Computed values

Task: estimate the r²SCAN+DMFT at 600 K with a fixed double counting, paramagnetic, with an assumed rate for phonons result for B2 MnNi (space group Pm-3m).
Answer: paramagnetic-state electrical resistivity at 600 K from dynamical mean-field theory 105 uOhm cm

Task: estimate the r²SCAN+DMFT at 600 K with a fixed double counting, paramagnetic, with an assumed rate for phonons result for Sr5Ti5O13 (space group P4/m) (double counting: fixed, bands: r2scan, kelvin: 600) (remark: with mostly assumed scattering).
Answer: paramagnetic-state electrical resistivity at 600 K from dynamical mean-field theory 321 uOhm cm and paramagnetic DMFT Seebeck coefficient at 600 K -48 μV/K

Task: estimate the r²SCAN+DMFT at 600 K with a fixed double counting, paramagnetic, with an assumed rate for phonons result for hexagonal MnSb.
Answer: paramagnetic-state electrical resistivity at 600 K from dynamical mean-field theory 191 uOhm cm and paramagnetic DMFT Seebeck coefficient at 600 K -6 μV/K

Q: What does r²SCAN+DMFT at 600 K with J = 1.05 eV and a fixed double counting, paramagnetic, with an assumed rate for phonons give for Fe2CoB2 (space group P4/mbm) (j: 1.05, double counting: fixed, bands: r2scan, kelvin: 600)?
A: The paramagnetic-state electrical resistivity at 600 K from dynamical mean-field theory is 106 uOhm cm.

Task: estimate the r²SCAN+DMFT at 600 K with U = 5.7 eV and a fixed double counting, paramagnetic, with an assumed rate for phonons result for Mn3Fe2 (space group R-3m) (u: 5.7, double counting: fixed, bands: r2scan, kelvin: 600).
Answer: paramagnetic-state electrical resistivity at 600 K from dynamical mean-field theory 106 uOhm cm and paramagnetic DMFT Seebeck coefficient at 600 K 0.0 μV/K

Q: What does r²SCAN+DMFT at 600 K with J = 1.5 eV and a fixed double counting, paramagnetic, with an assumed rate for phonons give for Fe6CoGe (space group R-3m) (j: 1.5, double counting: fixed, bands: r2scan, kelvin: 600)?
A: The paramagnetic-state electrical resistivity at 600 K from dynamical mean-field theory is 146 uOhm cm and the paramagnetic DMFT Seebeck coefficient at 600 K is 4.3 μV/K.

Q: What does r²SCAN+DMFT at 600 K with a fixed double counting, paramagnetic, with an assumed rate for phonons give for FeB-type MnB (space group Pnma)?
A: The paramagnetic-state electrical resistivity at 600 K from dynamical mean-field theory is 89 uOhm cm.

Task: estimate the r²SCAN+DMFT at 600 K with U = 6 eV, paramagnetic, with an assumed rate for phonons result for La3Mn4Sn4 (space group Immm) (u: 6.0, double counting: following, bands: r2scan, kelvin: 600).
Answer: paramagnetic-state electrical resistivity at 600 K from dynamical mean-field theory 239 uOhm cm and paramagnetic DMFT Seebeck coefficient at 600 K 5.8 μV/K

Q: What does r²SCAN+DMFT at 600 K with a fixed double counting, paramagnetic, with an assumed rate for phonons give for ReMn3As4 (space group Pm)?
A: The paramagnetic-state electrical resistivity at 600 K from dynamical mean-field theory is 204 uOhm cm and the paramagnetic DMFT Seebeck coefficient at 600 K is -9 μV/K.

Q: What does r²SCAN+DMFT at 600 K with a fixed double counting, paramagnetic, with an assumed rate for phonons give for Pt2MnSi (space group Cmcm)?
A: The paramagnetic-state electrical resistivity at 600 K from dynamical mean-field theory is 147 uOhm cm and the paramagnetic DMFT Seebeck coefficient at 600 K is 11 μV/K.

Q: What does r²SCAN+DMFT at 600 K with J = 1.15 eV and a fixed double counting, paramagnetic, with an assumed rate for phonons give for Fe3GaSi2 (space group P6/mmm) (j: 1.15, double counting: fixed, bands: r2scan, kelvin: 600)?
A: The paramagnetic-state electrical resistivity at 600 K from dynamical mean-field theory is 126 uOhm cm.

Q: What does r²SCAN+DMFT at 600 K with J = 0.85 eV and a fixed double counting, paramagnetic, with an assumed rate for phonons give for Mn6RuRh (space group P4/mmm) (j: 0.85, double counting: fixed, bands: r2scan, kelvin: 600)?
A: The paramagnetic-state electrical resistivity at 600 K from dynamical mean-field theory is 120 uOhm cm and the paramagnetic DMFT Seebeck coefficient at 600 K is -4 μV/K.

Task: estimate the r²SCAN+DMFT at 600 K with U = 6 eV, J = 1.15 eV and a fixed double counting, paramagnetic, with an assumed rate for phonons result for Nb2MnFe3 (space group P63/mmc) (u: 6.0, j: 1.15, double counting: fixed, bands: r2scan, kelvin: 600).
Answer: paramagnetic-state electrical resistivity at 600 K from dynamical mean-field theory 104 uOhm cm and paramagnetic DMFT Seebeck coefficient at 600 K -8 μV/K

Task: estimate the r²SCAN+DMFT at 600 K with a fixed double counting, paramagnetic, with an assumed rate for phonons result for MnPtZn2 (space group Fm-3m) (double counting: fixed, bands: r2scan, kelvin: 600).
Answer: paramagnetic-state electrical resistivity at 600 K from dynamical mean-field theory 180 uOhm cm and paramagnetic DMFT Seebeck coefficient at 600 K 4 μV/K

Task: estimate the r²SCAN+DMFT at 600 K with J = 0.88 eV and a fixed double counting, paramagnetic, with an assumed rate for phonons result for Mn3Co4Si (space group I4/mmm) (j: 0.88, double counting: fixed, bands: r2scan, kelvin: 600).
Answer: paramagnetic-state electrical resistivity at 600 K from dynamical mean-field theory 173 uOhm cm and paramagnetic DMFT Seebeck coefficient at 600 K 14 μV/K

Q: What does r²SCAN+DMFT at 600 K with a fixed double counting, paramagnetic, with an assumed rate for phonons give for HfMn (space group Fd-3m)?
A: The paramagnetic-state electrical resistivity at 600 K from dynamical mean-field theory is 122 uOhm cm.

Q: What does r²SCAN+DMFT at 600 K with a fixed double counting, paramagnetic, with an assumed rate for phonons give for FeGa (space group R-3m)?
A: The paramagnetic-state electrical resistivity at 600 K from dynamical mean-field theory is 191 uOhm cm and the paramagnetic DMFT Seebeck coefficient at 600 K is -6 μV/K.

Q: What does r²SCAN+DMFT at 600 K, paramagnetic, with an assumed rate for phonons give for RbMn2Se4 (space group P2/m) (double counting: following, bands: r2scan, kelvin: 600)?
A: The paramagnetic-state electrical resistivity at 600 K from dynamical mean-field theory is 639 uOhm cm and the paramagnetic DMFT Seebeck coefficient at 600 K is -31.8 μV/K.

Task: estimate the r²SCAN+DMFT at 600 K with U = 12 eV, paramagnetic, with an assumed rate for phonons result for NiOsO4 (space group Cmmm) (u: 12.0, double counting: following, bands: r2scan, kelvin: 600).
Answer: paramagnetic-state electrical resistivity at 600 K from dynamical mean-field theory 582 uOhm cm and paramagnetic DMFT Seebeck coefficient at 600 K 8.8 μV/K